First-principles data

At the ωB97M-V//ωB97X-D3(BJ) level, gaseous Ti(MeCp)Br2 (name: dibromo(methylcyclopentadienyl)titanium) (remark: not checked against measurements) shows an adiabatic ionization potential of 7.71 eV.

At the r²SCAN level, an Os substitutional on Zr (OsZr) in monoclinic ZrO2 (total spin moment of 1 μB in the -3 charge state and 0 μB in the -4 charge state, with a metastable structure in the -4 charge state) (remark: one charge is never the lowest (negative U); it has rearranged away from the named sites; one charge would lose its carrier to a band; the host also self-traps holes; such energies were too low in their lab check) shows a vertical photoluminescence energy for hole capture at charge -4 of 3.51 eV.

At the r2SCAN on r2SCAN+rVV10 geometries level, a Hf atom (bonded to 4 Cl, and to 2 Si and 2 Ti of the surface) of intact adsorbed HfCl4 on bare C54-TiSi2(001) (coverage 0.64 per nm²) (remark: the thin slab distorts; the surface is metastable, as it has a lower form; partly dissociated, with a bond stretched by over 18%) shows a ground-state QTAIM charge of Hf of 1.87 e, a final-state partial charge on Hf from Bader analysis, including the charge of the core hole of 1.47 e and a gain in QTAIM electron population of the adsorbate due to the core hole (exaggerates the charge transfer) of 1.23.

According to HSE, a vacant O site near the interface of SiO2 on Si3N4 (z = 0.2 Å into a-Si3N4 (z = 0 at interface 1), bonding neighbors: 2 Si) (remark: one site in one model; the carrier is trapped on other atoms nearby; this method missed its lab check) has a Fermi level above the amorphous Si3N4 VBM at which charge states 0 and -1 have equal formation energy of 3.44 eV, an EC − Et (0/-1, a-Si3N4) of 1.00 eV, a Fermi level above the amorphous SiO2 VBM at which charge states 0 and -1 have equal formation energy of 5.86 eV and an EC − Et (0/-1, a-SiO2) of 1.61 eV.

According to r2SCAN+rVV10, substitutional defect Rh_W in an unsupported 2H-WS2 sheet one monolayer thick (remark: such values missed their lab check) has a (0/1-) CTL above the VBM of 1.43 eV, a (0/1-) CTL below the CBM of 0.54 eV, a position of the 0/-1 defect transition level relative to E_vac of -4.52 eV, a (1-/2-) CTL above the VBM of 2.57 eV, a (1-/2-) CTL below the CBM of -0.60 eV and a position of the -1/-2 defect transition level relative to E_vac of -3.38 eV.

At the CCSD(T)//ωB97X-D3(BJ) level, the gas-phase dissociation SiMe(OMe)2 → SiMe(OMe) + OCH3 (remark: not checked against measurements) shows a D_0 of 3.34 eV.

At the PBE0-D3(BJ)/SMD//B3LYP-D4 level, the aqueous cleavage of the In-O bond of In(OH)2(H2O)-OZn(OH)(H2O)2 (a cluster model of an oxide of In, Ga, Zn or Sn, such as IGZO or ITO) by water (hydrolysis pathway, in pure water, 3 extra water molecules treated explicitly) (remark: this method missed its lab check; includes the metal's uptake of water; the metal may hold too few waters; forms with a further bridge, which can be much lower, were left out) shows a Gibbs energy change ΔG for forming the prereaction complex from the separated reactants at 25 °C of -13.6 kJ mol⁻¹, a Gibbs energy of the activated complex for indium–oxygen bond rupture minus that of the isolated reactants at 25 °C of 25.2 kJ mol⁻¹ and a ΔGPC relative to isolated reactants (T = 25 °C) of 0.7 kJ mol⁻¹.

At the r2SCAN+rVV10 level, polar orthorhombic (Pca21) HfO2 with Ca on 3.12% of the cation sites and compensating vacancies on 1.56% of the O sites ((001) film at +1% biaxial strain, one quasi-random Hf31CaO63 cell, single domain, axis 1 the long one and 3 along the polarization as counted from fluorite) (remark: not checked against measurements) shows a C11 of 346 GPa, a C22 of 389 GPa, a C33 of 379 GPa, a C23 of 121 GPa, a C13 of 102 GPa and a C12 of 124 GPa.

At the GGA-PBEsol level, o-HfO2 (Pca2₁, polar) ((011)-oriented film under +1% epitaxial (biaxial) strain, coherent polarization switching through the tetragonal phase) (remark: the same calculation in r2SCAN+rVV10 missed its lab check; the tetragonal structure is no minimum here, so the path may pass by others; real films switch at far lower fields) shows an intrinsic Ec from the steepest slope of the path (forward) of 17.3 MV/cm and an Ec (intrinsic, max. path slope, backward) of 17.3 MV/cm.

At the RPBE ΔSCF on r2SCAN+rVV10 geometries level, a C atom (bonded to 3 H and C; one of 2 alike) of intact adsorbed HNEt2 on bare CoSi2(111), ending in a Si-Co-Si trilayer (coverage 0.91 per nm²) (remark: not checked against measurements; the hole is probably overscreened in this small cell) shows a core-level C 1s binding-energy shift (relative to C bonded to 3 H and C in gaseous HNEt2, after adding the adsorbate-free surface's work function) of -0.07 eV.

At the r2SCAN+rVV10//rev-vdW-DF2 level, the sublimation Al2(C4H7O3)2(Me)4(s) → Al2(C4H7O3)2(Me)4(g) (C4H7O3 has SMILES COC(=O)C(C)[O-]) (molecular crystal, space group P21/c, 2 formula units per primitive cell, hypothetical packing copied from the Ga analogue) (remark: the same calculation in rev-vdW-DF2 missed its lab check on differences between like compounds) shows an electronic sublimation energy (no vibrational corrections) of 157.2 kJ mol⁻¹ and a ΔH_sub(298 K) of 150.3 kJ mol⁻¹.

According to PBE0-D3(BJ)//ωB97X-D3(BJ), dissociative electron attachment to gas-phase CH3OO producing O2⁻ and CH3 (parent molecule: methylperoxyl radical) (remark: not checked against measurements) has a thermochemical threshold at 0 K of 0.99 eV.

According to ωB97M-V//ωB97X-D3(BJ), removal of one neutral hydrogen atom from CHI2⁺ in vacuum to leave CI2⁺ (remark: not checked against measurements) has a fragmentation energy at 0 K of 4.29 eV.

At the GGA-PBEsol level, the band of the wag of NH2 bonded to Si (mixed with the motion of the slab's own bonds; one mode per cell) at the reacting site after the step NH3(g) → NH2* + H* (at two bonded surface atoms (bare Si and bare Si)) on otherwise H-covered Si(110) (1.3 nm² cell) (remark: not checked against measurements; the product may have lower forms; rough, from few k-points) shows an IR intensity per cell summed over both in-plane directions of 46 km/mol.

According to BEEF-vdW + harmonic transition-state theory on rescaled rev-vdW-DF2 geometries and vibrations, outward hopping of H atoms at the NiSi(111) surface with Ni/Si termination (axes b < a < c, the most weakly bound atom of an adsorbed layer of 10.4 H atoms/nm² (8 per cell), with the others left on the surface, from its most stable site up to 2.15 Å deep to that on the surface, no tunneling) (remark: not checked against measurements) has a log10 k (k in s⁻¹) at 200 °C of 12.0, a log10 k (k in s⁻¹) at 300 °C of 12.2 and a log10 k (k in s⁻¹) at 400 °C of 12.4.

At the CCSD(T)//ωB97X-D3(BJ) level, dissociative electron attachment to gas-phase (SiF3)2O producing SiF3O⁻ and SiF3 (parent molecule: hexafluorodisiloxane) (remark: not checked against measurements) shows a thermochemical threshold at 0 K of 2.06 eV.